Computed values

[r2SCAN+rVV10] (0001) hexagonal Ge2Sb2Te5 surface, top layer Te, then Sb: work of cleavage = 20.1 meV Å⁻², isotropic part of the surface stress tensor (positive for tension) = 0.2 N/m
[r2SCAN+rVV10] V2P4S13 (space group P-1), (10-1) surface, ending in 7 S over 2 S: work of cleavage = 13.0 meV Å⁻², isotropic part of the surface stress tensor (positive for tension) = 0.0 N/m
[r2SCAN+rVV10] CoGeTe3 (space group R-3), (0001) surface, ending in 3 Te over Ge: work of cleavage = 21.3 meV Å⁻², isotropic part of the surface stress tensor (positive for tension) = 0.2 N/m
[r2SCAN+rVV10] (001) DySI surface (space group Pmmn), top layer I, then Dy (remark: 4f levels left out): work of cleavage = 12.4 meV Å⁻², isotropic part of the surface stress tensor (positive for tension) = 0.1 N/m